CH3O adsorbed on the (0001) surface of ruthenium precovered with 0.6 p-cymene per nm² (1.59 nm² cell, cymene: p-cymene) was studied in RPBE//rev-vdW-DF2 (remark: the same calculation in rev-vdW-DF2 missed its lab check on clean surfaces; the clean surface's cell may differ in width), where its ΔE_ads relative to the clean surface (positive = weaker adsorption) equals 0.10 eV.
Within r2SCAN+rVV10//rev-vdW-DF2, MoO2F2(ads) on F-precovered Mo(110) with an F areal density of 10.7 × 10^14 cm⁻² (in-plane cell area 1.12 nm²) (remark: the same calculation in rev-vdW-DF2 missed its lab check on clean surfaces; the layer rearranges into a higher form than its reference, and a lower one may exist; it may split as it lands; the layer has a lower arrangement that the search missed) is found to have a ΔE_ads relative to the clean surface (positive = weaker adsorption) of 0.92 eV.